crystal  space group  system  theory  result
ZrMoN₂  P6̄m2, no. 187  -  GW (G0W0@PBE)  DOS near EF (about ±0.2 eV) 0.403 states/eV per atom
Ba2IrO4  I4/mmm  -  DFT-PBEsol  DOS near EF (about ±0.2 eV) 0.511 states/eV per atom
Hg3SnSe2Te2  P4/mmm  -  DFT-r2SCAN  DOS near EF (about ±0.2 eV) 0.359 states/eV per atom
Ir₂Co₃Si₅  C2/m, no. 12  -1.6% uniaxial strain along [100]  DFT-r2SCAN  DOS near EF (about ±0.2 eV) 0.466 states/eV per atom; strain energy Es 1.741 meV per atom; uniaxial stress σ (positive in tension) -2.841 GPa
IrF₄  Fdd2, no. 43  -  DFT-PBEsol  DOS near EF (about ±0.2 eV) 0.667 states/eV per atom; DOS spin polarization near EF -94.59 %
Au₂PtAl₃  P4/mmm, no. 123  -  OFR2  DOS near EF (about ±0.2 eV) 0.266 states/eV per atom
YAg3Sb2  P-3m1  -  DFT-PBEsol  DOS near EF (about ±0.2 eV) 0.119 states/eV per atom
Zr2BC  Cmcm  -  rev-vdW-DF2  DOS near EF (about ±0.2 eV) 0.357 states/eV per atom